First-principles data

When interstitial O at the coincidence interface of Al-terminated θ-CuAl2(001) with Ti(0001) (Γ = 1/1.08 atoms/nm², 3:15 interface supercell, twisted by 15°, Ti lattice strained 0.1% and -3.6%) is calculated with r²SCAN (remark: not checked against measurements; an idealized interface, with no sites tried inside the Ti; the partner has distorted; the host has moments that may be an artifact; the interface was relaxed in a higher electronic state; the fracture surfaces are metastable; the conductor would break within itself first), the free-surface segregation energy from an interstitial site in bulk CuAl2 (negative if bound) (solute on the CuAl2 fracture surface) is -0.96 eV.
We ran r²SCAN on interstitial F at the metastable form of the coincidence interface of Al-terminated θ-CuAl2(001) with N-terminated WC-type TaN(0001) (Γ = 1/1.08 atoms/nm², 3:15 interface supercell, twisted by 15°, TaN lattice strained 0.1% and -3.7%) (remark: not checked against measurements; an idealized interface, with no sites tried inside the TaN; the clean interface may be only metastable; a lower structure may exist; the fracture surfaces are metastable; a lower, rearranged form on a fracture surface isn't counted; the host has moments that may be an artifact; the conductor would break within itself first) and found that its free-surface segregation energy from an interstitial site in bulk CuAl2 (negative if bound) (solute on the TaN fracture surface) is -2.36 eV.
We ran r²SCAN+rVV10 on interstitial C at the coincidence interface of Al-terminated θ-CuAl2(001) with two sheets of graphene (one solute atom per 1.08 nm², matched at 3:20 surface cells, rotated by 15°, graphene strained by 3.5% and -0.4%) (remark: not checked against measurements; an idealized interface, with no sites tried inside the graphene; may not be fully relaxed) and found that its free-surface segregation energy from an interstitial site in bulk CuAl2 (negative if bound) (solute on the graphene fracture surface) is 5.02 eV.
When interstitial C at the coincidence interface of Al-terminated θ-CuAl2(001) with TiN(001) (one solute atom per 0.72 nm², matched at 1:4 surface cells, rotated by 0°, TiN strained by 0.3% and 0.3%) is calculated with r²SCAN (remark: not checked against measurements; an idealized interface, with no sites tried inside the TiN), the free-surface segregation energy from an interstitial site in bulk CuAl2 (negative if bound) (solute on the TiN fracture surface) is 1.00 eV.